Simulation summary

According to PBEsol ΔSCF on r²SCAN+rVV10 geometries, a C atom (bonded to 2 H, N and C; C-N 1.45 Å, C-C 1.53 Å; one of 2 alike) of intact adsorbed SiH2(NEt2)2 on InGaZnO4 (amorphous, 6.9 surface OH per nm²) (at a coverage of 0.43/nm²) (remark: not checked against measurements; one small patch, and a learned potential made the glass; the surface is metastable, as it has a lower form; at best metastable, as a reacted form is lower; a bond of the surface opens) has a C 1s BE shift vs. the C bonded to C, N and 2 H in bis(diethylamino)silane vapour of -0.95 eV.
At the r2SCAN meta-GGA level, a suspended (112)-oriented film, 0.68 nm in thickness, of NbAs (space group I41md) (asymmetric slab of 6 atomic layers, ordered F adlayer of 3.2 atoms/nm² on the Nb-terminated top surface, T = 300 K, transport along [1-10], projected onto atomic spheres) (remark: magnetic here, unlike the bulk, perhaps spuriously; functionals differ widely on its moments; very sensitive to the Fermi level) shows a G_layer/G_total (ballistic, layer 6 from the top, As) of 1.7 %.
According to rev-vdW-DF2, an ordered monolayer of the alcohol C12H26O (R-OH → RO* + ½ H2, R = dodecyl) on bare Pt(111) (4.28 molecules per nm², 2 per cell) has a gauche defect count of the molecular tails of 0 per cell, an average number of bonds anchoring the adsorbate to the surface of 1 per molecule and a mean bonding distance between oxygen in the molecule and platinum in the surface of 2.00 Å.
At the rev-vdW-DF2 level, the band of the rock of SH2 bonded to Zn (mixed with the wag of SH2 bonded to Zn; the higher in wavenumber of 2 such; one mode per cell) at the reacting site before the step S-H* + HfCl4 → S-HfCl3* + HCl on (110) face of zinc-blende ZnS covered with one H2S per outermost zinc atom, with one in three molecules dissociated into SH and H (1.2 nm² per periodic cell) (remark: not checked against measurements) shows an IR intensity per cell with the field normal to the surface of 0.0 km/mol.
According to optB88-vdW//rev-vdW-DF2, the reaction Ru(CH2CHCHCH2)(PhEt)(g) + 13 O2(g) → Ru(s) + 12 CO2(g) + 6 H2(g) + 2 H2O(g) (PhEt: ethylbenzene) (remark: this method missed its lab check, putting depositions too far uphill) has an electronic energy change of the reaction, ΔE of -52.57 eV, a ΔG at 200 °C with each gas at 1 bar of -56.53 eV, a ΔG at 300 °C with each gas at 1 bar of -57.20 eV and a ΔG at 400 °C with each gas at 1 bar of -57.90 eV.
At the r2SCAN meta-GGA level, SiC (space group F-43m) (in tension along [221], other stresses relaxed) shows a volume change at 15% tensile strain of 11.9 %, a volume change at 17.5% tensile strain of 14.1 %, a volume change at 18.1% tensile strain of 14.7 %, a volume change at 18.8% tensile strain of 15.3 % and a volume change at 20% tensile strain of 16.5 %.
At the HSE06 hybrid DFT level, an O vacancy near the interface of amorphous La2O3 on amorphous SiO2 (4.6 Å into the amorphous SiO2 from interface 2, at a site bonded to 2 Si) (remark: one site in one model) shows a total spin magnetic moment (q = 0) of 0.00 μB and a R_min(Si-Si) across the vacancy (charge 0) of 2.40 Å.
At the BEEF-vdW on rev-vdW-DF2 geometries level, an ordered monolayer of the phosphonic acid C12H27O3P (R-PO(OH)2 → RPO3H* + ½ H2, R = dodecyl) on unmodified copper (110) (packing density 3.72 molecules/nm², 1 per supercell) (remark: not checked against measurements) shows a surface work function prior to functionalisation of 4.66 eV.
At the HSE06-D3(BJ)//r²SCAN+rVV10 level, the reaction O-H* + Sn(dmamp)2 → O-Sn(dmamp)* + Hdmamp (first ligand exchange; dmamp = 1-dimethylamino-2-methyl-2-propoxo) on hydroxylated rutile SnO2 (110) surface with terminal and bridging OH densities of 4.7 and 4.7 nm⁻² respectively (in-plane supercell area 1.29 nm²) (remark: not checked against measurements; its electronic state is in doubt; sensitive to the slab's thickness) shows an adsorption energy before reaction, E(adsorbed) − E(separated) of -1.00 eV, a reaction energy from separated reactants to adsorbed products, before desorption of -0.49 eV and a product desorption energy of -0.45 eV.
At the optB88-vdW//rev-vdW-DF2 level, the HfSi(210) surface reaction HfF4* → HfF3* + F* (Si-terminated slab, cell edges b < c < a) (remark: this method puts whole depositions too far uphill) shows a reaction energy with each species adsorbed separately of 0.43 eV.
At the r2SCAN meta-GGA level, AlN(11-22) surface (space group P63mc) (wurtzite structure, 18.4 Å slab, relaxed in the 1×1 cell, a corrugated cut whose sides interlock by 0.31 Å, with Al outermost on one side and N on the other, on the side cut with Al outermost, for the Al atom 1.00 Å below the outermost atom) (remark: may depend on the slab's thickness) shows a z − z_bulk (z along the outward surface normal) of -0.01 Å, a magnitude of the lateral shift from the unrelaxed bulk position of 0.26 Å, a QTAIM atomic charge of 1.79 e, a d_min(Al-N) of 1.88 Å and an atomic magnetic moment of 0.08 μB.
According to r²SCAN-D4/SMD//B3LYP-D4 with no outer waters, the aqueous conversion of [Sn(C2O4)(OH)3(H2O)]⁻ (distorted octahedral, singlet, ligand bound by 2 carboxyl O) to [Sn(C2O4)(OH)3]⁻ (trigonal bipyramidal, singlet, ligand bound by 2 carboxyl O) (balanced by liquid water; ligand, in any protonation state: oxalate) (remark: not checked against measurements) has a change in standard Gibbs free energy at 25 °C of 15.8 kJ mol⁻¹.
At the PBEsol (partly with r²SCAN force constants) + T-matrix and Boltzmann transport level, an interstitial phosphorus atom (P_i) in diamond-cubic Ge (space group Fd-3m) (charge state -1, free-carrier scattering neglected, defect concentration 1 × 10²⁰ cm⁻³) (remark: the same calculation in r2SCAN missed its lab check on dopants that give free carriers; rough, as its electronic state depends on the k-points; the host's gap nearly or wholly closes in this functional; rough, as an atom is too loosely held to be harmonic; sensitive to a small gap between the defect's levels) shows a kL (T = 300 K, boundary scattering length 20 nm) of 5.28 W/m-K, a kL (T = 300 K, boundary scattering length 100 nm) of 8.88 W/m-K and a kL (T = 300 K, boundary scattering length 1000 nm) of 12.7 W/m-K.
According to optB88-vdW//rev-vdW-DF2, the reaction Co(CH2CHCH2)(CO)3* → Co(CH2CHCH)(CO)3* + H* on Co/Si-terminated CoSi(100) precovered with 6.4 Cl per nm² (1.56 nm² cell) (remark: the same calculation in rev-vdW-DF2 missed its lab check on clean surfaces' barriers; the surface itself rearranges; the layer rearranges into a higher form than its reference, and a lower one may exist; the barrier may be too high, as the path starts above the reactants' lowest state) has a barrier height from the adsorbed reactant to the transition state of 0.74 eV.
At the HSE06 hybrid DFT level, (V_O + H) near the interface of amorphous SiO2 with overlying orthorhombic HfO2(100) (in o-HfO2, 0.7 Å away from interface 1) (remark: one site in one model) shows a total spin magnetic moment (q = -1) of 0.00 μB, a d(H–Hf), shortest bond of the H atom, q = -1 of 1.933 Å and a q_IAO(H), charge state -1 of -0.31 e.
At the ωB97M-V/SMD//B3LYP-D4 level, the second intermediate of Si–Si bond scission in Si(SiH3)3–SiH3 (Si cluster model) by aqueous NH2O⁻ (3 further explicit waters, etchant at 1 mol/L, associative path; at this point: with the bond broken and a new group on the center) shows a Wiberg index of the scissile Si–Si bond to the leaving group of 0.04, a net atomic charge of the silicon centre from intrinsic atomic orbitals of 0.45 e, an IAO partial charge of the leaving silicon atom of -0.24 e and a WBI(Si–O, new bond) of 0.65.